Calculated properties

cadmium-doped GaP (F-43m) with a dopant concentration of 3.9×10²⁰ atoms/cm³ (1.56% of the gallium replaced), periodically repeated neutral dopants, lattice constants fixed at the undoped r2SCAN values, no SOC
functional: TASK on r²SCAN geometries
remark: not checked against measurements
dopant-induced energy shift of the lowest-lying state split from the valence-band edge: -0.398 eV
spectral weight of the lowest sublevel of the split valence band edge: 11 %
shift caused by doping in the second lowest of the levels split from the top of the valence band: 0.098 eV
spectral weight carried by the second-lowest component of the split valence band maximum: 88 %

N vacancy near the interface of Si₃N₄ on the polar faces of GaN, 1.4 Å from the Si₃N₄/Ga-face GaN(0001) interface (interface 1), on the GaN side
functional: HSE
remark: one site in one model; this method missed its lab check
thermodynamic charge transition level ε(+3/+1) referenced to the GaN valence band maximum: 0.44 eV

AlH3(N(CH3)3) adsorbed on Al-terminated θ-CuAl2(001) precovered with 0.5 iPr-amd per nm², 1.83 nm² cell, iPr-amd: N,N'-diisopropylacetamidinate
functional: rev-vdW-DF2
remark: this method missed its lab check on clean surfaces; the clean surface's cell may differ in width
change in adsorption energy relative to the clean surface (positive = weaker binding): 0.09 eV

H-covered Si(111) with one adatom bound to each topmost Si, etch step (*Si)GeF3 → *SiF + GeF2(g) (GeF2 leaving), computational cell spanning 1.15 nm² in the surface plane
functional: HSE06-D3(BJ)//r²SCAN+rVV10 with a ωB97M-V cluster correction
remark: r2SCAN+rVV10 missed its lab check on barriers
kinetic barrier: 1.17 eV

ordered Hf₀.₅Zr₀.₅O₂ (Pc), hafnium-site cobalt (CoHf), polar orthorhombic phase, Hf and Zr in alternate (001) planes, charge -3, spin 1, about C1 symmetry, nucleus: O with 2 Zr at 2.09 to 2.14 Å and 1 Hf at 2.16 Å, 2.42 Å from the atom with the most spin
functional: DD-PBE0 on HSE06 geometries
¹⁷O hyperfine coupling (Axx + Ayy + Azz)/3: -8.76 MHz
uniaxial hyperfine constant b of the oxygen-17 nucleus (A∥ = a + 2b): -1.39 MHz
nuclear quadrupole coupling constant of ¹⁷O: -1.09 MHz
Voronoi atomic spin population ρ: 0.012 electrons

gaseous AsMe2(OSiMe3)⁺, doublet, cation of: dimethyl(trimethylsiloxy)arsine
functional: ωB97X-D3(BJ)
centre-to-ligand As–C distance: 1.912 angstrom
arsenic–oxygen distance: 1.692 angstrom
angle between two As–C bonds: 111 degrees
smallest angle subtended at arsenic by its carbon and oxygen neighbours: 105 degrees
largest C–As–O bond angle: 110 degrees

TiC (Fm3̄m), titanium-site rhenium (ReTi)
functional: r²SCAN
partial charge on rhenium from Bader analysis: 1.45 e
magnetic moment on the Re atom: 0 Bohr magnetons
d_min(Re-C): 2.14 angstrom

Ge(110), with one H on each top Ge atom, etch step (*Ge)(*GeH)2GeCl + HF(g) → (*Ge)(*GeH)GeClF + *GeH2 (HF breaking the Ge-Ge chain bond), 1.36 nm² cell
functional: HSE06-D3(BJ)//r²SCAN+rVV10
remark: r2SCAN+rVV10 missed its lab check on barriers
energy barrier from the adsorbed reactants to the transition state: 2.60 eV
transition-state energy minus the sum of the isolated reactant energies: 2.32 eV
reverse activation barrier: 1.23 eV

ordered In₀.₂₅Al₀.₇₅As (P4̄3m), arsenic-site selenium (SeAs), ordered phase of the alloy
functional: DD-RSH-CAM
remark: this method missed its lab check
highest stable defect charge state: 1 e
lowest charge state that is stable: 0.00 e

clean (110) surface of molybdenum, C atom (bonded to 3 H and C) of intact adsorbed Pt(MeCp)Me3, 0.89 nm⁻² coverage
functional: RPBE ΔSCF on r²SCAN+rVV10 geometries
remark: its lab check passed, but had no case like this; partly dissociated, with a bond stretched by over 18%
C 1s binding energy (referenced to the Fermi level, calibrated to one measured line): 285.00 eV

sinoite (Si₂N₂O), phosphorus–phosphorus defect pair (PSi–PSi), charge -1, spin 1/2, about C1 symmetry, nucleus: N with 2 Si at 1.71 to 1.74 Å and 1 P at 1.73 Å, 1.73 Å from the atom with the most spin
functional: PBEsol on HSE06 geometries
remark: this charge is never the stable one
¹⁴N Fermi contact hyperfine constant: -0.12 MHz
axial part b of the ¹⁴N hyperfine interaction (A∥ = a_iso + 2b): 3.19 MHz
¹⁴N NQCC: -2.37 MHz
Voronoi atomic spin population ρ: 0.073 electrons

an α-In2Se3-type monolayer of AlGaS2Se (S-Al-Se-Ga-S from the bottom), the polar form is the one with its fourfold metal below, in a form that is polar, but stacked as AbBaC, on the polar form's lattice
functional: GGA-PBEsol
remark: not checked against measurements
ΔE_tot w.r.t. the polar polymorph: -14.85 meV per 5-atom cell

the gas-phase abstraction Ta(N(CH3)2)5 + OH → Ta(CH3NCH2)(N(CH3)2)4 + H2O
functional: ωB97M-V//ωB97X-D3(BJ)
remark: this method missed its lab check on transition metals' reaction enthalpies
ΔH of reaction at 298 K: -124.8 kJ mol⁻¹
Gibbs free energy of reaction at 100 °C and 1 bar: -132.5 kJ mol⁻¹
Gibbs free energy of reaction at 200 °C and 1 bar: -134.7 kJ mol⁻¹
Gibbs free energy of reaction at 300 °C and 1 bar: -137.1 kJ mol⁻¹
Gibbs free energy of reaction at 400 °C and 1 bar: -139.4 kJ mol⁻¹

bare RuO2(110), ordered monolayer of the sulfonic acid C8H18O3S (R-SO3H → RSO3* + H*, R = octyl, H* on a surface anion), 3.4 molecules per nm², 2 per cell
functional: r²SCAN+rVV10 on rev-vdW-DF2 geometries
remark: not checked against measurements; r2SCAN+rVV10's magnetism here may be an artefact; without spin, though the layer may be magnetic
per-molecule reaction energy ΔEr (from the uncoated surface and gaseous reactant, ΔEr < 0 favorable): -3.39 eV

rearranged NH₂/NH-functionalized a-Si₃N₄ surface, one impact of a neutral 25 eV Ne atom, incident along the normal, aimed at a point 0.1 Å from the highest Si atom, on a line that passes 0.60 Å from H 0.7 Å above the top and 0.66 Å from N at the top, slab at 0 K
functional: RPBE molecular dynamics
remark: not checked against measurements; one trajectory, not a mean; a learned potential made the glass
kinetic energy of the reflected neon atom: 2.61 eV
scattered Ne energy normalized to its incident energy: 10.4 %

amorphous In-Zn oxide (In:Zn = 2:1), In atom (bonded to 6 O at 2.04 to 2.37 Å), defect-free, quenched sample 8
functional: r²SCAN
remark: such values missed their lab check, which had only other elements; a learned potential made the glass
¹¹⁵In quadrupolar coupling constant C_Q: -297 MHz
quadrupole asymmetry parameter η: 0.37

α-AlF3 (R-3c), Er on Al's site
functional: r²SCAN
dNN(Er–F) at q = +1: 2.07 angstrom
magnitude of the Er displacement from its lattice site for defect charge +1: 0.06 angstrom
dNN(Er–F) at q = 0: 2.10 angstrom
magnitude of the Er displacement from its lattice site for defect charge 0: 0.00 angstrom

HF-driven scission of the Ge–O bond of Ge(GeH₃)₃–OGeH₃, a cluster model of native germanium oxide, in aqueous solution, 3 additional explicit H₂O, etchant at 1 mol L⁻¹, associative reaction path
functional: ωB97M-V/C-PCM//B3LYP-D4
remark: this method missed its lab check; no saddle was found, so a constrained structure stands in for it
G(TS1) − G(separated reactants) for Ge–F formation at 25 °C: 107.7 kJ mol⁻¹
G_rel(TS2) at 25 °C (Ge–O bond rupture, isolated reactants = 0): 23.1 kJ mol⁻¹

amorphous Ga-Zn-O with Ga:Zn = 1:1, Zn atom (with a share of the trapped electrons; neighbours O at 2.00, 2.03 and 2.03 Å; nearest metal Ga at 2.36 Å; 2.88 Å from the defect) at interstitial H (charge -1; as a hydroxyl; nearest metals Ga at 2.5 Å, Ga at 2.6 Å, Zn at 2.6 Å, Zn at 2.9 Å and Zn at 3.4 Å)
functional: HSE06 ΔSCF on r²SCAN geometries
remark: not checked against measurements; a learned potential made the glass; metals trap two of the electrons; includes a lasting rearrangement of the glass; without the cell's charged background, about 0.2 eV higher per unit of positive charge
zinc 2p core-level binding energy minus its mean value in the film without defects: -0.38 eV

amorphous InGaZnO4 with 6.9 OH per nm², band of the Zn-O stretch of O bonded to Ga, In and Zn (mixed with the In-O stretch of O bonded to Ga, In and Zn; skeletal bend at Ga bonded to five O; one mode per cell) at the reacting site before the step O-H* + O-ZnEt* → (O)2Zn* + C2H6 (earlier: ZnEt2 binds at O-H and loses Et as C2H6), 1.2 nm² cell
functional: GGA-PBEsol
remark: not checked against measurements; one small patch, and a learned potential made the glass; rough, from few k-points
IR intensity per cell summed over both in-plane directions: 140 km/mol

clean (111) surface of gold, band of the antisymmetric N-C stretch of CH3 bonded to N (mixed with the rock of CH3 bonded to N; one mode per cell) at the reacting site after the step SiMe3(NMe2) → SiMe3* + NMe2*, cell covering 1.2 square nanometres
functional: rev-vdW-DF2
remark: such values missed their lab check in r2SCAN+rVV10; the real surface's full reconstruction is left out; the product may have lower forms
harmonic wavenumber: 1123 cm⁻¹

luzonite Ga3AlAs4 (P-43m), B on As's site, an ordered alloy
functional: HSE
remark: may be too deep
(-/2-) double acceptor level above the valence band: 0.48 eV
(-/2-) double acceptor level below the conduction band: 1.19 eV

interstitial N₂ in amorphous InGaZnO_x (In:Ga:Zn = 1:3:2), mean over sites beside voids
functional: HSE06 (relaxed in HSE06) + transition-state theory with r²SCAN prefactors
remark: a learned potential made the glass; not checked against measurements; a lower hop is often missed; one hop doesn't show how mobile it is
log10 of the lowest-barrier hop rate per second for N₂ migration, charge 0, at 100 °C: -13.8
log10 of the lowest-barrier hop rate per second for N₂ migration, charge 0, at 250 °C: -6.2
log10 of the lowest-barrier hop rate per second for N₂ migration, charge 0, at 400 °C: -2.0

Si adatom on W(211)
functional: GGA-PBEsol
nearest W neighbor distance at the minimum-energy binding site: 2.51 angstrom
height above the topmost atom of the clean surface at the most stable adsorption site: 1.06 angstrom
net Bader charge at the lowest-energy adsorption site: -0.34 e
absolute Hirshfeld spin moment of the adatom at its most stable site: 0.00 Bohr magnetons

RuCp2 adsorbed on Ru(0001) precovered with 7.5 CO per nm², 1.59 nm² of surface per periodic cell
functional: optB88-vdW//rev-vdW-DF2
remark: the same calculation in rev-vdW-DF2 missed its lab check on clean surfaces
adsorbate binding energy (negative = attractive): -1.41 eV
change in adsorption energy relative to the clean surface (positive = weaker binding): -0.35 eV

gaseous WSF4, name: tetrafluorosulfidotungsten
functional: binary-encounter-Bethe (BEB) theory on G0W0 levels//ωB97X-D3(BJ)
remark: not checked against measurements
σ_ion (total, electron impact, 100 eV): 11.9 Å²
σ_ion (total, electron impact, 200 eV): 10.4 Å²
σ_ion (total, electron impact, 500 eV): 6.64 Å²
σ_ion (total, electron impact, 1000 eV): 4.17 Å²

amorphous indium gallium zinc oxide with an atomic ratio of In:Ga:Zn = 1:4:1, Ga atom (bonded to 4 O at 1.81 to 1.89 Å), pristine structure from quench run 6
functional: HSE06 on r²SCAN geometries
remark: such values missed their lab check; a learned potential made the glass
⁷¹Ga NMR quadrupolar coupling parameter C_Q: -11.9 MHz

amorphous indium gallium zinc oxide with an atomic ratio of In:Ga:Zn = 2:1:3, O atom (neighbours In at 2.00 Å (which has 6 O), In at 2.10 Å (6 O), In at 2.10 Å (5 O); 3.4 Å from the defect) at an O vacancy (charge 0; the missing O was bonded to 2 In and 2 Zn; nearest metals Zn at 1.6 Å, In at 1.7 Å, In at 2.4 Å, Zn at 2.4 Å and Zn at 3.7 Å), spectrum broadened by 1 eV, photon energies calibrated using the experimental ZnO peak
functional: LAK with a full core hole on r²SCAN geometries
remark: not checked against measurements; a learned potential made the glass
O K-edge XAS peak cross-section (1st of 3 peaks): 0.97 Mb
peak absorption cross section at the oxygen K edge (2nd peak out of 3): 0.66 Mb
oxygen K-edge X-ray absorption cross section at peak 3 of 3: 0.74 Mb

the gas-phase reaction RhHF2 → RhF + HF
functional: transition-state theory on CCSD(T)//PBE0-D3(BJ)
remark: not checked against measurements; a large T1 diagnostic; the program warned about an electronic state
log10 k_uni (s⁻¹) in the high-pressure limit at 200 °C: 4.3
log10 k_uni (s⁻¹) in the high-pressure limit at 300 °C: 5.9
log10 k_uni (s⁻¹) in the high-pressure limit at 400 °C: 7.0

chd adsorbed on Ir(111) precovered with 2.5 Me-amd per nm², 1.61 nm² cell, Me-amd: N,N'-dimethylacetamidinate, chd: 1,3-cyclohexadiene
functional: optB88-vdW//rev-vdW-DF2
remark: the same calculation in rev-vdW-DF2 missed its lab check on clean surfaces
adsorbate binding energy (negative = attractive): -1.57 eV

fluorinated (1̄11) facet of m-HfO₂ (θ_F = 18.3 nm⁻²), O atom (bonded to C, and to Hf of the surface) of intact adsorbed CF3COOH, 0.76 nm⁻² coverage
functional: r²SCAN ΔSCF on r²SCAN+rVV10 geometries
remark: its lab check passed, but had no case like this; the surface is metastable, as it has a lower form; a bond of the surface opens
BE(O 1s) relative to E_vac of the surface prior to adsorption (single-line experimental calibration): 539.89 eV
O 1s BE shift from the substrate signal: 2.06 eV
initial-state contribution to the substrate-referenced oxygen 1s binding-energy shift: 0.71 eV
O 1s final-state shift vs. the substrate line: 1.35 eV

splitting of the Si–Si linkage of Si(OH)₃-Si(OH)₃ (a cluster representing silicon) by HF dissolved in water, 3 additional explicit H₂O, etchant at 1 mol L⁻¹, associative reaction path
functional: r²SCAN-D4/SMD//B3LYP-D4
remark: this method missed its lab check; the change with temperature is unreliable
lg(k/s⁻¹) per bond from Eyring theory at 80 °C and c(etchant) = 1 mol/L: -0.7